DFT-PBE run on orthorhombic Zr3Ti5N4 in Amm2, neutral Ti antisite on the Zr site (Ti(Zr)) (site 2 of 3), 24-atom supercell, referenced to the pure elements (remark: doubtful: it includes the strain energy of another functional's geometry) finished: defect formation energy = -0.30 eV
PET-OMat-S (machine-learned potential) run on hexagonal HfWN2 in P-6m2, neutral W antisite on the Hf site (W(Hf)), 36-atom supercell, referenced to the pure elements finished: defect formation energy = 2.45 eV
DFT (LDA) run on cubic Li2Ca in Fd-3m, neutral H in an interstitial position (H(i)), 24-atom host supercell, Li-rich regime (remark: doubtful: it includes the strain energy of another functional's geometry) finished: defect formation energy = -0.80 eV
PBE+D3 run on rhombohedral GaAlNAs in R3m, neutral Al antisite on the Ga site (Al(Ga)), 28-atom supercell, referenced to the pure elements (remark: doubtful: it includes the strain energy of another functional's geometry) finished: defect formation energy = -0.73 eV
PET-OMAD-S (machine-learned potential) run on ZrTi2N3 in P-3m1, neutral Zr-on-Ti antisite, 24-atom cell, from the pure elements finished: defect formation energy = 0.25 eV
BLYP run on orthorhombic NbTi3O8 in Cmmm, neutral vacancy on the O sublattice (V(O)) (site 3 of 3), 24-atom supercell, referenced to the pure elements (remark: doubtful: it includes the strain energy of another functional's geometry) finished: defect formation energy = 5.18 eV
WC run on orthorhombic HfZrTi2O8 in C222, neutral vacancy on the O sublattice (V(O)) (next to 2 Ti and 1 Zr), 36-atom supercell, referenced to the pure elements (remark: doubtful: it includes the strain energy of another functional's geometry) finished: defect formation energy = 5.37 eV
DFT (LDA) run on SrCu2As2 in I4/mmm, neutral N interstitial, 25-atom cell, from the pure elements (remark: doubtful: it includes the strain energy of another functional's geometry) finished: defect formation energy = 1.65 eV